Compound; Space group; System; Functional; Result
Au₃CuSn₄; No. 164; ε_biax = -1% in the (0001) plane; PET-OMat-S (machine-learned potential); "E_strained − E_unstrained 1.528 meV atom⁻¹; average in-plane stress (σxx + σyy)/2 (tensile > 0) -1.035 GPa"
HInO₂; No. 31; -1.5% [001] uniaxial strain; DFT-PBEsol; "E_strained − E_unstrained 1.320 meV atom⁻¹; uniaxial stress (tension positive) -2.637 GPa"